Computed values

r²SCAN+rVV10 gives B2 RhAl in Pm-3m a DOS within ~0.4 eV of EF of 0.309 states/eV per atom.
DFT-r2SCAN predicts that W4Rh in R-3m has a calculated density of 17.83 g/cm3, a ⟨dNN⟩ of 2.657 Å, a length of lattice vector a of 4.470 Å, a lattice constant c of 13.53 Å and a mean bond length between the W site and its 8 nearest neighbours of 2.720 Å.
DFT-PBEsol gives CaSF in C2/m (remark: doubtful: it relaxed to a cell whose proportions differ from the given one's by over 8%) a mh* (harmonic average over directions) of 1.057 m0, a Hill-averaged shear modulus GH of 19.85 GPa, a Young's modulus (Voigt–Reuss–Hill average) of 54.08 GPa and a ν_VRH of 0.362.
DFT-PBEsol predicts that Pb2HgSTe2 in P-3m1 has a mean atomic volume of 28.6 A^3/atom.